r²SCAN on HSE06 geometries predicts that a C interstitial defect paired with substitutional Ge in diamond cubic Si (charge +1, spin 1/2, about Cs symmetry, nucleus: Si with 4 Si at 2.34 to 2.36 Å, 3.31 Å from the atom with the most spin, mean of 2 alike) (remark: sensitive to the k-mesh; rough, as it's sensitive to the k-mesh; the isotropic part lacks core polarization) has a ²⁹Si isotropic hyperfine coupling constant of -28.5 MHz and a ²⁹Si dipolar hyperfine coupling T (A∥ = a_iso + 2T) of -5.20 MHz.